Simulation summary

| formula | symmetry | case | method | remark | result |
|---|---|---|---|---|---|
| ZnInGaO4 | R3m | boron dopant on a zinc site, orientationally averaged, ordered configuration, 1×10²⁰ cm⁻³ defects in the +1 charge state, without scattering by free carriers | r2SCAN + T-matrix and Boltzmann transport | this method missed its lab check on dopants that give free carriers; the defect's scattering is probably a little low; the real, disordered material conducts heat much less well | lattice thermal conductivity at 300 K (free paths limited by boundaries to 20 nm) 4.70 W/(m K); lattice thermal conductivity at 300 K (free paths limited by boundaries to 100 nm) 7.84 W/(m K); lattice thermal conductivity at 300 K (free paths limited by boundaries to 1000 nm) 13.4 W/(m K) |
| amorphous TiO2 with 4.1 OH per nm², carrying the product of Mo(CO)6 → Mo(CO)5* + CO | - | reaction Mo(CO)5* + H2 → Mo(CO)5(H2) (which leaves the surface), 1.46 nm² cell, gas at 10 Pa | transition-state theory on optB88-vdW//r2SCAN+rVV10 | not checked against measurements; one patch of a glass that a learned potential made | Arrhenius activation energy of the reaction from the adsorbed state (250 °C) 0.72 eV; log10 of the rate constant of the reaction from the adsorbed state in s⁻¹ (250 °C) 4.5; log10 of the reverse rate constant in s⁻¹ (250 °C) 8.5; Arrhenius activation energy of desorption of the gaseous product (250 °C) 0.68 eV; log10 of the rate constant of desorption of the gaseous product in s⁻¹ (250 °C) 11.4; log10 of the reaction probability per collision (250 °C) -8.0 |